Simulation summary

At the r²SCAN level, a (101)-oriented surface of NbBO$_4$ (space group I4$_1$/amd, #141) shows a surface formation energy of 0.90 J m-2.

According to r²SCAN, the (10-10) surface of Re4Al3 (space group R-3) has a surface formation energy of 2.00 J m-2.

At the GGA-PBEsol level, the (114) surface of Sc2HfAu6 (space group I4/mmm) shows a surface formation energy of 1.55 J m-2.

At the PET-MAD, in a cluster expansion on structures that the potential relaxed and DFT didn't level, InYCaSrTe$_4$ (space group P2/m, #10) (pair: Ca Sr) shows an order–disorder transition temperature from an MLIP-based cluster expansion of 200 K, a complete disordering temperature (MLIP-based cluster expansion) of 210 K, a fraction of antisite defects at 1000 K (ML potential cluster expansion) of 50 % and an E$_{ord}$ (MLIP-CE) of 3 meV/atom.

According to r2SCAN+U, gallium orthovanadate (space group P$\bar{1}$, #2) has a G of 49 GPa and an elastic modulus of 128 GPa.

According to r²SCAN, a (110)-oriented surface of Ru$_4$Zr$_3$Er (space group Im$\bar{3}$m, #229) has a surface formation energy of 2.23 J m-2.

According to strained cells' stresses (r2SCAN+rVV10), CdTe$_2$ (space group Pa$\bar{3}$, #205) (temperature: 900, bands: hse06, carriers: electrons, doping: 19) has a longitudinal elastic modulus (AMSET input) of 71 GPa.

At the r²SCAN level, Nb2O3F3 (space group C2/c) shows a root-mean-square Fermi speed ⟨v_F²⟩^(1/2) of 4.24 10⁵ m/s.